Computed values

SCAN+rVV10 run on ordered Cs0.5K2.5As (P3m1, trigonal) finished: volume = 38.3 Å³/atom